Calculated properties

| Compound | Space group | Theory | Electronic DOS in a window of about ±0.2 eV centered on the Fermi energy [states/eV per atom] |
|---|---|---|---|
| ordered MgIn0.5Ga0.5 | P4/mmm, no. 123 | r²SCAN+rVV10 | 0.352 |